Computed values

* SrTiO3 crystallized in a perovskite lattice, I4cm phase, (001) film, biaxial strain of -1%, a ≤ b in pseudocubic notation: DFT (PBEsol) (remark: not checked against measurements; functionals disagree on how polar it is; omits the quantum motion that keeps real SrTiO3 non-polar) polar displacement parallel to a averaged over titanium sites 0.000 angstrom, mean Ti polar displacement ⟨ub⟩ 0.000 angstrom, mean Ti polar displacement ⟨uc⟩ 0.080 angstrom
* rutile TiO2 supercell (8 formula units) containing 2 interstitial Li plus 2 Sc substituting for Ti, space group C2, lowest-energy configuration sampled, fully relaxed at zero pressure, a ≤ b in the parent rutile frame: DFT (LDA) (remark: not checked against measurements; undoped rutile TiO2 comes out much too soft; includes local shifts around the defects) polar displacement parallel to a averaged over titanium sites 0.000 angstrom, mean Ti polar displacement ⟨ub⟩ 0.000 angstrom, mean Ti polar displacement ⟨uc⟩ 0.037 angstrom
* rutile TiO2 supercell (8 formula units) containing 1 interstitial Li plus 1 La substituting for Ti, space group P1, lowest-energy configuration sampled, fully relaxed at zero pressure, a ≤ b in the parent rutile frame: DFT (LDA) (remark: not checked against measurements; the rutile cell is partly reconstructed; undoped rutile TiO2 comes out much too soft; includes local shifts around the defects) polar displacement parallel to a averaged over titanium sites 0.058 angstrom, mean Ti polar displacement ⟨ub⟩ 0.085 angstrom, mean Ti polar displacement ⟨uc⟩ 0.027 angstrom
* SrTiO3 (perovskite, 4 f.u. cell, 1 Hf in place of Ti), coherently strained (110) film, biaxial ε∥ = 0%, P1 symmetry, referred to pseudocubic axes with b ≥ a: DFT (PBEsol) (remark: not checked against measurements; for one orientation of the dopants; omits the quantum motion that keeps real SrTiO3 non-polar; includes local shifts around the defects) polar displacement parallel to a averaged over titanium sites 0.057 angstrom, mean Ti polar displacement ⟨ub⟩ 0.058 angstrom, mean Ti polar displacement ⟨uc⟩ 0.075 angstrom